When the point defect Pt_Ge in diamond-cubic Ge (spin magnetic moments of 0 and 1 μB in charge states 0 and -1, respectively) is calculated with DD-r²SCAN (remark: the spin is unsure; such values missed their lab check), the vertical photoluminescence energy for electron capture at charge 0 is 0.17 eV, the vertical optical ionization energy, electron to the conduction band, initial charge state -1 is 0.40 eV, the vertical optical emission energy, defect to valence band, charge -1 before capture is 0.31 eV and the vertical photoionisation energy for hole release from charge state 0 is 0.53 eV.